| Compound | Space group | measured | Theory | Result |
|---|---|---|---|---|
| iron aluminum silicide (Fe$_6$AlSi) | Fm-3m | Fe3Al0.5Si0.5 (alloy, Fm-3m): saturation moment per atom 1.18 μB (spontaneous magnetisation at 300 K, vibrating sample magnetometer) | r2SCAN meta-GGA | maximum on-site magnetic moment 2.61 μB; magnetic polarization J 1.81 T; abs(P(E$_F$)) 29 %; E(lowest non-FM order) − E(FM) 140 meV per magnetic atom |
| Ge$_4$Se$_3$S | P6$_3$mc | - | r2SCAN+rVV10 | compression modulus 33 GPa |